| Crystal | System | Theory | Remark | Result |
|---|---|---|---|---|
| Ru/o-Hf0.5Zr0.5O2/Ru stack in short circuit ((111)-oriented Pca2_1 film, (0001)-oriented metal) | film thickness 6 cation planes, ordered cation arrangement, misfit strain taken up by hcp Ru, sharp interfaces, no domain walls, P measured from cubic fluorite, H-rich upper interface (+1/2 per outermost cation), P toward the upper interface | RPBE on r2SCAN+rVV10 geometries | not checked against measurements | through-thickness electric field in the film (positive along P, negative against it) 0.6 MV/cm |
| (001)-oriented SrRuO3/P4mm-BaTiO3/SrRuO3 heterostructure with RuO2-terminated electrodes under short-circuit boundary conditions | abrupt interfaces, cubic-phase perovskite SrRuO3 strained to match a single-domain, BaO-terminated film of 17 cation planes | TASK on r2SCAN+rVV10 geometries | not checked against measurements; sensitive to spin | through-thickness electric field in the film (positive along P, negative against it) -2.6 MV/cm |
| a shorted capacitor of monoclinic (P21/c) Hf0.5Zr0.5O2 (001) between W(110) electrodes | 8 cation planes thick, ordered alloy, clamped to the polar phase's lattice, twofold axis a along the polar phase's long axis, bcc W strained to fit the film, abrupt single-domain model | TASK on r2SCAN+rVV10 geometries | not checked against measurements | out-of-plane electric field strength in the film 0.0 MV/cm |
| Mo/o-Hf0.5Zr0.5O2/Mo stack in short circuit ((001)-oriented Pca2_1 film, (110)-oriented metal) | 8-cation-layer monodomain film, cation-ordered, sharp interfaces, bcc Mo electrodes strained to the film lattice, 1/6 excess O per terminal cation at the top interface, P referenced to cubic fluorite and directed away from the top electrode | RPBE on r2SCAN+rVV10 geometries | not checked against measurements | through-thickness electric field in the film (positive along P, negative against it) 0.4 MV/cm |
| (001)-oriented SrRuO3/P4mm-PbTiO3/SrRuO3 heterostructure with SrO-terminated electrodes under short-circuit boundary conditions | abrupt interfaces, cubic-phase perovskite SrRuO3 strained to match a single-domain, TiO2-terminated film of 21 cation planes | PBEsol on r2SCAN+rVV10 geometries | not checked against measurements; sensitive to spin; carriers spilled into the film in r2SCAN+rVV10, so barriers and fields reflect a pinned band edge, not the interface | through-thickness electric field in the film (positive along P, negative against it) -3.6 MV/cm |
| ferroelectric t-BaTiO3(001) (P4mm) between (001)-oriented platinum plates with no voltage across them | 17 cation layers, BaO-terminated, -1% biaxial strain, fcc Pt strained to match the film, abrupt interfaces, single domain | RPBE on r2SCAN+rVV10 geometries | not checked against measurements | through-thickness electric field in the film (positive along P, negative against it) 1.2 MV/cm |
| TiN/o-Hf0.5Zr0.5O2/TiN stack in short circuit ((001)-oriented Pca2_1 film, Ti-terminated (111) electrodes) | cation-ordered monodomain film of 8 cation layers, rocksalt TiN electrodes strained to the film lattice, sharp interfaces, P relative to cubic fluorite | TASK on r2SCAN+rVV10 geometries | not checked against measurements; the film became distorted at an interface | through-thickness electric field in the film (positive along P, negative against it) -2.5 MV/cm |
| ferroelectric t-PbTiO3(001) (P4mm) between (001)-oriented platinum plates with no voltage across them | 16 cation planes thick, ending in TiO2 below and PbO above, fcc Pt strained to fit the film, abrupt single-domain model, polarized toward the top interface | PBEsol on r2SCAN+rVV10 geometries | not checked against measurements | through-thickness electric field in the film (positive along P, negative against it) -0.1 MV/cm |